First-principles data

Within r2SCAN+U, NiHgO2 [R-3m] (temperature: 300) (remark: without scattering by spins) is found to have a lattice thermal conductivity along the most conductive direction at 300 K (BTE, r2SCAN+U) of 29.74 W/m-K, an average lattice thermal conductivity of the isotopically pure crystal at 300 K (BTE, r2SCAN+U) of 21.92 W/m-K, a BTE-calculated LTC along the a axis at 300 K using r2SCAN+U of 17.24 W/m-K, a κ_lat,b (300 K, BTE, r²SCAN+U) of 17.24 W/m-K and a c-axis lattice thermal conductivity at 300 K from the Boltzmann transport equation with r2SCAN+U of 29.74 W/m-K.